Calculated properties

Compound & Space group & System & Functional & Remark & Result \\
\hline
vanadium diphosphide & C2/m, #12 & negative charge carriers (e⁻) & HSE06 + spin-orbit coupling & - & peak τ-scaled power factor σS²/τ at 300 K 4.6 ×10¹⁰ W/(m K² s); peak τ-scaled power factor σS²/τ at 600 K 15 ×10¹⁰ W/(m K² s); peak τ-scaled power factor σS²/τ at 900 K 24 ×10¹⁰ W/(m K² s) \\
magnesium hexafluorosilicate & R-3, #148 & p-type carriers & HSE06 + spin-orbit coupling & The holes are so heavy that they may hop rather than move in bands, which the calculation assumes & peak τ-scaled power factor σS²/τ at 300 K 19 ×10¹⁰ W/(m K² s); peak τ-scaled power factor σS²/τ at 600 K 21 ×10¹⁰ W/(m K² s); peak τ-scaled power factor σS²/τ at 900 K 19 ×10¹⁰ W/(m K² s) \\
Pt$_3$Ga$_7$ & Im-3m, #229 & negative charge carriers (e⁻) & HSE06 + spin-orbit coupling & - & peak τ-scaled power factor σS²/τ at 300 K 0.088 ×10¹⁰ W/(m K² s); peak τ-scaled power factor σS²/τ at 600 K 0.084 ×10¹⁰ W/(m K² s); peak τ-scaled power factor σS²/τ at 900 K 0.15 ×10¹⁰ W/(m K² s) \\
CuIn$_2$PS$_2$ & I-4m2, #119 & negative charge carriers (e⁻) & r2SCAN + spin-orbit coupling & The undoped crystal's own electrons and holes change the coefficient by 10 μV/K or more up to 10¹⁸ per cm³ at 600 K and up to 10¹⁹ at 900 K, and the second set's often at heavier doping and lower temperature too. Those values hang on the gap, and on giving electrons and holes the same relaxation time. r2SCAN usually makes a gap too narrow. HSE06 gives these bands a gap of 0.97 eV & largest ratio of power factor to scattering time at 900 K with a thermopower of at least 100 μV/K in magnitude 5.7 ×10¹⁰ W/(m K² s) \\